Simulation summary

Formula  Space group  Method  Average DOS within approximately ±0.2 eV of the Fermi level [states/eV per atom]  Mean Fermi speed [10⁵ m/s]
TiAgAl₂  P4/mmm, tetragonal  DFT (LDA)  0.549  3.797